First-principles data

rhombohedral Sc₂SiGeTe₆ in R3 by r2SCAN+D3(BJ) => hole mass (harmonic mean over directions) 0.311 m_e
monoclinic Pt₂La₂IBr in C2/m by r2SCAN+D3(BJ)-ATM (remark: doubtful) => hole mass (harmonic mean over directions) 0.979 m_e